Within PBEsol, P2Se5 [Fdd2] is found to have an a of 10.12 Å, a lattice parameter b of 22.50 Å, a lattice parameter c of 6.906 Å, a crystal density of 3.857 g/cm³ and a mean distance to the closest neighbouring atom of 2.170 Å.
FeNiB₂ [Pmn2₁] (+2% biaxial (001) strain at constant perpendicular cell length) was studied in LDA, where its mean distance to the closest neighbouring atom equals 1.961 Å, its minimum first-shell distance around B equals 1.864 Å and its longest B–neighbour distance in the first coordination sphere equals 2.204 Å.